Calculated properties

crystal & symmetry & system & theory & remark & result \\
\hline
a single Mo adatom on Cu(100) with Ti in a quarter of its top layer & - & - & transition-state theory on r2SCAN+rVV10 & not checked against measurements; the adatom is metastable, as it's lower once it enters or rearranges the surface; the added element's arrangement is assumed; the prefactor is assumed, and may be tenfold off & Γex per path for adatom exchange with a surface atom at 25 °C 3.4e+08 s⁻¹; Γex per path for adatom exchange with a surface atom at 100 °C 3.1e+09 s⁻¹; Γex per path for adatom exchange with a surface atom at 250 °C 4.1e+10 s⁻¹; Γex per path for adatom exchange with a surface atom at 400 °C 1.8e+11 s⁻¹ \\
amorphous InGaZnO4 & - & In atom (neighbours O at 2.11, 2.11, 2.18, 2.24, 2.25 and 2.32 Å; nearest metal Zn at 2.93 Å; 4.83 Å from the defect) at an O vacancy (charge +1; the missing O was bonded to 1 Ga and 2 Zn; nearest metals Ga at 1.7 Å, Zn at 2.1 Å, Zn at 2.4 Å, Ga at 3.2 Å and Ga at 3.4 Å) & HSE06 on r2SCAN geometries & a learned potential made the glass; it may ionize in a larger cell; this form is never the stable one in HSE06 & s contribution to the local spin moment in the PAW sphere 0.009 electrons; p-projected spin density integrated over the atomic PAW sphere 0.004 electrons; nd↑ − nd↓ in the atom's PAW sphere 0.001 electrons \\
atomic Co adsorbed on Co/Si-terminated CoSi(100) precovered with 15.4 Si per nm² & - & 1.17 nm² surface supercell & r2SCAN+rVV10//rev-vdW-DF2 & the same calculation in rev-vdW-DF2 missed its lab check on clean surfaces; the surface itself rearranges; the layer rearranges into a higher form than its reference, and a lower one may exist; the energy of spin polarization is rev-vdW-DF2's; the slab's lower magnetic state isn't used & adsorption energy difference from the bare surface (positive if weaker) -2.60 eV \\
gas-phase ion-pair formation e⁻ + ZnMe(OiPr) → ZnMe⁻ + OiPr⁺ (rearranged) + e⁻ & - & - & ωB97M-V//ωB97X-D3(BJ) & not checked against measurements & Eth (thermochemical, 0 K) 8.55 eV \\
WF6 adsorbed on bare NiSi(010), in the setting Pnma, whose b is the shortest axis & - & coverage 0.89 per nm², intact & rev-vdW-DF2 & may include a relaxation of the slab itself; partly dissociated, with a bond stretched by over 18%; the thin slab distorts; the surface is metastable, as it has a lower form; at best metastable, as a reacted form is lower in r2SCAN+rVV10 & shortest W(adsorbate)-Si(surface) bond length 2.63 Å \\
amorphous SiO2 surface with an OH density of 4.1 nm⁻² & - & reaction O-H* + MoO2Cl2 → O-MoO2Cl* + HCl at a full inhibitor layer of methanesulfonic acid (bound by MeSO3H + OH* → CH3SO3* + H2O; 3.4 per nm²), 1.45 nm² surface unit cell & ωB97M-V//r2SCAN+rVV10 & not checked against measurements; one patch of a glass that a learned potential made; the slab has a lower form & transition-state energy referenced to the reactants at infinite separation 1.42 eV; surface reaction barrier starting from the adsorbed state 2.10 eV; reaction energy from the separated reactants to the adsorbed products 0.16 eV; overall energy change of reaction from isolated reactants to isolated products 0.50 eV \\
amorphous 5:1:3 indium-gallium-zinc oxide & - & O atom (bonded to 3 In and 1 Zn; 3.74 Å from the defect) at an O vacancy (charge 0; the missing O was bonded to 4 In; nearest metals In at 1.8 Å, In at 2.2 Å, In at 2.3 Å, In at 2.5 Å and In at 3.7 Å) & LAK on r2SCAN geometries & such values missed their lab check; a learned potential made the glass & NQCC C_Q for ¹⁷O 2.23 MHz \\
Y:ZrO2 (polar Pca2_1, 12.5% cation substitution, adjacent cation planes ⊥ a filled in sequence, compensating vacancies on 3.12% of O sites) & - & mechanically free, Zr28Y4O62 cell, lowest of the unconstrained pathways found for reversing the polarization of 32 formula units & LDA & not checked against measurements; the polar phase is strongly distorted & ΔEsw (switching barrier) 4.0 meV per formula unit \\
[Cu(C2H2N3)(H2O)5]⁺(aq) & - & octahedral, doublet, ligand bound by 1 ring N; ligand, in any protonation state: 1,2,4-triazole & B3LYP-D4/C-PCM with no outer waters & - & O–H bond length for the most positively charged H 0.972 Å; zero-point energy 448.7 kJ mol⁻¹; coordination number of Cu 6 \\
Si3Ge (P-4m2) with Al on 4.17% of the Si sites (1.5×10²¹ cm⁻³) & - & ordered alloy, periodic array of neutral dopants, site beside 2 Si and 2 Ge, at the undoped r2SCAN lattice, site symmetry mm2, no spin-orbit coupling & LAK on r2SCAN geometries & the same calculation in HSE06 missed its lab check; another form is close in energy, and other methods may prefer it & calculated doping-induced band gap change between the host-like band edges -0.100 eV \\
gas-phase reaction RuO4 + SiCl(OSiH3)3 → RuO3(OSi(OSiH3)3)Cl & - & second reactant: a molecular model of a chloride; surface modeled: silica & ωB97X-D3(BJ) & a species has a lower, rearranged form & Si···Cl separation in the product after cleavage of this bond 5.42 Å; Mayer bond order (MBO) of the cleaved Si–Cl bond in the product 0.00; newly formed Ru–Cl bond distance in the product 2.37 Å; MBO(Ru–Cl) for the new bond in the product 0.97; newly formed Si–O bond distance in the product 1.64 Å; MBO(Si–O) for the new bond in the product 1.05 \\
amorphous Si2N2O (1.7 NH2/nm², 3.4 OH/nm², 3.4 NH/nm²) & - & reaction N-H* + Hf(NMe2)4 → N-Hf(NMe2)3* + HNMe2 (Hf(NMe2)4 = tetrakis(dimethylamido)hafnium), 1.18 nm² surface unit cell & ωB97M-V//r2SCAN+rVV10 & r2SCAN+rVV10 missed its lab check on barriers; crowded by its periodic images; its edge-sharing tetrahedra may be unusually reactive; one patch of a glass that a learned potential made; the adsorbed molecule has a nearly broken bond; the saddle may be that of another motion; the slab has a lower form & surface reaction barrier starting from the adsorbed state 0.62 eV \\
an isolated pair of neutral Be and Mn atoms & - & lowest electronic state found, relative to the separate atoms & scalar-relativistic Hartree-Fock & not checked against measurements & interaction energy ΔE_int at 0.35 Å 622.2 eV; interaction energy ΔE_int at 0.4 Å 443.7 eV; interaction energy ΔE_int at 0.45 Å 327.9 eV; interaction energy ΔE_int at 0.5 Å 248.7 eV; interaction energy ΔE_int at 0.6 Å 146.8 eV; interaction energy ΔE_int at 0.7 Å 87.14 eV \\
Si(100)(2×1)-H, one H atop each dimer atom & - & etch step (*Ge)2(*SiH)SiF + HF(g) → (*Ge)(*SiH)SiF2 + *GeH (HF breaking the Si-Ge back bond; Ge in place of two of the site's Si neighbours), surface unit cell of 1.18 nm² & r2SCAN+rVV10 & - & interatomic Si-F distance in the activated complex (bond made by the reaction) 1.94 Å; interatomic Ge-H distance in the activated complex (bond made by the reaction) 1.94 Å; interatomic F-H distance in the activated complex (bond cleaved by the reaction) 1.06 Å; interatomic Si-Ge distance in the activated complex (bond cleaved by the reaction) 2.80 Å; lower-bound estimate of the imaginary harmonic frequency at the transition state 413 cm⁻¹ \\
Al(CH3CH(CH2)CH3)3Cl* → Al(CH3CH(CH2)CH3)3* + Cl* on the Al-terminated γ-TiAl(110) surface & - & - & harmonic transition-state theory on r2SCAN+rVV10//rev-vdW-DF2 & the same calculation in rev-vdW-DF2 missed its lab check on barriers; the slab's lower magnetic state isn't used & log10 of the rate constant of the forward reaction in s⁻¹ at 200 °C 5.3; log10 of the rate constant of the forward reaction in s⁻¹ at 300 °C 6.7; log10 of the rate constant of the forward reaction in s⁻¹ at 400 °C 7.8; log10(k_rev/s⁻¹) at 300 °C, per site at unit coverages 8.1 \\
hydroxylated m-HfO2(-111) with terminal and bridging OH coverages of 2.3 and 2.3 nm⁻² & - & C atom (in C6H15O3Si; bonded to 3 H and C; one of 3 alike) of the adsorbed product of the step O-H* + Si(OEt)4 → O-Si(OEt)3* + EtOH, adsorbate coverage of 0.76 per nm² & HSE06 ΔSCF on r2SCAN+rVV10 geometries & its lab check passed, but had no case like this; the product may have lower forms & C 1s XPS binding energy referred to the vacuum level of the surface before adsorption and calibrated to a single measured peak 289.72 eV \\
dissociation of adsorbed Ru(cyclo[CH2CHCHCHCHCH])(C6H6) into Ru(C6H6)* and cyclo[CH2CHCHCHCHCH]* on Ru(10-11) & - & - & optB88-vdW//rev-vdW-DF2 & this method puts whole depositions too far uphill & energy of reaction with all species adsorbed separately -0.11 eV \\
CoH(PF2)(PF3) on Al/Co-terminated CoAl(110) & - & - & rev-vdW-DF2 & - & Co–H bond distance in the adsorbate 1.68 Å \\
rutile (TiO2) & - & V_Ti, charge 0, spin 1, about C1 symmetry, nucleus: O with 1 O at 1.21 Å and 2 Ti at 2.41 to 2.61 Å, 1.21 Å from the atom with the most spin & r2SCAN on HSE06 geometries & the state is in doubt & ¹⁷O quadrupole coupling constant -10.0 MHz; spin density integrated over the atom's Voronoi cell 0.818 electrons \\
interstitial Ru in amorphous Hf2Si2O5N2 & - & charge -1, Fermi level at the gap centre, ⟨lowest-energy site⟩ averaged over the simulation cells & r²SCAN & not checked against measurements; a learned potential made the glass & solution energy referenced to bulk Ru 3.37 eV; E_sol (ref. free Ru atom) -2.90 eV \\
O-terminated TiN(111) with 1 ML O on the sites of the next N layer and H on 1/3 of the O atoms & - & reaction OH* + BuSH → SBu* + H2O (BuSH = butanethiol), 0.93 nm² surface unit cell & r2SCAN+rVV10 & - & zero-point correction to the TS energy referenced to the separated reactants 0.10 eV \\
asymmetric 90.0° tilt grain boundary about [110], (-1 1 0)/(0 0 -1) in bcc Mo & - & - & RPBE & not checked against measurements & grain boundary energy (γgb) 1.6 J m⁻² \\
aqueous cleavage of the In-O bond of In(OH)2(H2O)-OGa(OH)2(H2O) (a cluster model of an oxide of In, Ga, Zn or Sn, such as IGZO or ITO) by HCl & - & 3 extra explicit H2O, [preassociated etchant] = 1 M, via initial coordination of the entering group to the metal & PBE0-D3(BJ)/SMD//B3LYP-D4 & this method missed its lab check; the metal has fewer neighbors than in many solids, so may react far more easily than its film; the metal may hold too few waters; ωB97M-V's barriers on metals are below measured ones; forms with a further bridge, which can be much lower, were left out & ΔG‡(25 °C, largest rise from reactants or any earlier minimum) 34.5 kJ mol⁻¹; log10 of the pseudo-first-order Eyring rate constant per bond in s⁻¹ at 25 °C and 1 mol/L preassociated etchant 6.7 \\
GaN (gallium nitride) & #216 & Ga-site Ge at the (111) ISF, q = +1 & r²SCAN & not checked against measurements & dopant segregation energy at the site closest to the fault plane, taken from the side of the polar fault with the lower dopant energy, negative values meaning segregation is favored 0.086 eV; minimum segregation energy over sites near the planar fault, for the side of the polar fault on which the defect has the lower energy, negative if bound to the fault 0.006 eV \\
gaseous tris(diethylamido)gallium (Ga(NEt2)3) & - & N atom (bonded to 2 C and Ga; one of 3 alike), isolated molecule & HSE06 ΔSCF on r2SCAN+rVV10 geometries & its lab check passed, but lacked some of these elements & N 1s CEBE (vs. vacuum, calibrated to one measured line) 403.14 eV; N 1s binding energy shift relative to N bonded to 3 H in gas-phase NH3 -2.38 eV \\
bare W(110) & - & MoCl5 adsorbed on a full inhibitor layer of 1,3-dimethylimidazol-2-ylidene (bound by IMe → C5H7N2* + ½ H2; 3.4 per nm²), 1.48 nm² cell & r2SCAN+rVV10 & not checked against measurements & E_ads of the molecule (negative = bound) -3.44 eV \\
reaction Sc(acac)* → Sc(CH3C(O)CHC(CH2)O)* + H* on Sc/Si-terminated ScSi(010) (axes c < a < b) & - & acac: acetylacetonate & r2SCAN+rVV10//rev-vdW-DF2 & this method puts whole depositions too far uphill; the program warned about an electronic state & energy of reaction with all species adsorbed separately 0.30 eV \\
B1 MgO with 4 substitutional Be on the Mg sublattice per 16-formula-unit supercell & - & one quasi-random cell, (111) film at -1% biaxial strain, space group P1, pseudocubic axes a ≤ b ≤ c, single domain at 0 K and fixed strain & r2SCAN+rVV10 with PBEsol's Born charges and ε∞ & this method missed its lab check; for one orientation of the dopants; r2SCAN+rVV10 misses the rise in permittivity seen in real (Be,Mg)O films & orientationally averaged static dielectric constant 9.45; static εr perpendicular to the film surface 8.89; a-axis static dielectric constant 9.04; b-axis static dielectric constant 9.50; static relative permittivity along the c axis 9.83 \\
reactant complex of the gas-phase reaction HfCpCl3 + Si(NH2)4 → Hf(NHSi(NH2)3)Cl3 + CpH & - & singlet; second reactant: a molecular model of an amino group; surface modeled: silicon nitride & PBE0-D3(BJ)//ωB97X-D3(BJ) & not checked against measurements & relative enthalpy ΔH at 298 K (isolated reactants taken as zero) -123.0 kJ mol⁻¹ \\
amorphous In-Zn oxide (In:Zn = 2:1) & - & In atom (with a share of the trapped electrons; neighbours O at 2.20, 2.21, 2.26 and 2.32 Å; nearest metal In at 3.08 Å; 5.86 Å from the defect) at interstitial H (charge -1; as a hydroxyl; nearest metals Zn at 2.6 Å, In at 2.7 Å, In at 2.8 Å, Zn at 2.9 Å and In at 3.1 Å) & HSE06 on r2SCAN geometries & such values missed their lab check, which had only other elements; a learned potential made the glass; it may ionize in a larger cell; metals trap two of the electrons, and in HSE06 such forms are almost never as stable as charge +1 & ¹¹⁵In C_Q 329 MHz; EFG asymmetry parameter η 0.61 \\
wurtzite AlN & - & O_N-O_N, most stable geometry for each charge state & DD-r2SCAN & not checked against measurements & defect relaxation volume for q = 0 5.1 Å³; biaxial strain coefficient of the formation energy, (001) plane, tensile strain positive, charge state q = 0 -122 meV/%; strain sensitivity of the defect formation energy under [100] uniaxial tensile stress, signed minimum over orientations (q = 0) -133 meV/%; strain derivative of the defect formation energy for uniaxial stress along [100] (tensile strain positive), charge state 0, maximum over defect orientations 34 meV/% \\
(0001) facet of LaF3 & - & reaction La* + 3 F* + 2 iPrOH(g) → La vacancy + LaF(OiPr)2(g) + 2 HF(g) at a top La atom (originally bonded to 9 F), surface unit cell of 1.33 nm² & HSE06-D3(BJ)//r2SCAN+rVV10 & r2SCAN+rVV10 missed its lab check on which materials etch & ΔE_overall per atom removed 7.04 eV \\